DFT results

- intermetallic TiCoNi₂Al₄ [P4/mmm]: MS0 density of states within about 0.4 eV of the Fermi level 0.524 states/eV per atom
- tantalum niobium molybdenum sulfide (TaNb₂MoS₈) [P1]: MS-PBEl density of states within about 0.4 eV of the Fermi level 0.569 states/eV per atom
- intermetallic MgGa₂Al₂ [I4/mmm], (100) surface plane, 8.2 Å slab: PET-OMat-S (machine-learned potential) surface energy 0.74 J/m²
- lanthanum palladium titanium germanide (La₂Pd₃TiGe₄) [C222], platinum substituting for palladium (Pt_Pd) (5-fold site), on 1 of 9 sublattice sites: DFT (PBEsol) density of states within about 0.4 eV of the Fermi level 0.502 states/eV per atom
- intermetallic Zr₅Ga₃ [P6₃/mcm], hafnium substituting for zirconium (Hf_Zr) (8-fold site), on 1 of 20 sublattice sites: HSE12s density of states within about 0.4 eV of the Fermi level 0.670 states/eV per atom
- Cd5HgS3Se3 [Cm]: DFT (PBEsol) volume 26.6 Å³ per atom
- ZrTaC2 [P4/nmm], (100) surface, 4.8 Å film: hybrid DFT (HSE06) density of states within about 0.2 eV of the Fermi level 0.292 states/eV per atom
- niobium carbide (Nb₂C) [P-3m1]: r²SCAN+SOC density of states within about 0.4 eV of the Fermi level 0.435 states/eV per atom
- CdI2-type CaI2 [P-3m1], sheet, 2 layers: DFT-LDA mean electron mass 0.57 electron masses
- Zn₃SSeTe [Imm2], (100) surface plane, 8.1 Å slab: HSEsol electron affinity 3.49 eV
- Rh5NiIn6 [P2/m], (001) surface, 13.7 Å film: vdW-DF3-opt1 (remark: doubtful: it includes the strain energy of another functional's geometry) surface energy 1.26 J/m²
- intermetallic Fe₄Pt₅Pd [P4/mmm], nickel substituting for iron (Ni_Fe) (site 2 of 2), 25% Ni-doped: r²SCAN+SOC density of states within about 0.4 eV of the Fermi level 0.814 states/eV per atom, net spin moment of the cell 12.44 μB, largest spin moment on one atom 3.282 μB, largest orbital moment on one atom, in size 0.072 μB
- rubidium magnesium zinc fluoride (Rb₂MgZnF₆) [P4/mmm], neutral magnesium self-interstitial (Mgᵢ), supercell size: 30 atoms, reference: pure elements: DFT (r2SCAN) defect formation energy 1.74 eV
- intermetallic Co₄PtNi₄ [I4/mmm], (110) surface plane, 15.9 Å slab: DFT (r2SCAN) net moment 1.24 μB per atom
- Cd₂SSe [I-42d]: hybrid DFT (HSE06) elastic constant C44 25.55 GPa, Poisson's ratio (Hill average) 0.357, longitudinal speed of sound in a polycrystal 3.915 km/s, transverse speed of sound in a polycrystal 1.846 km/s, elastic Debye temperature 205.6 K
- BaSnBi2 [Cmcm], (110) surface, 9.0 Å film: DFT (PBEsol) density of states within about 0.2 eV of the Fermi level 0.638 states/eV per atom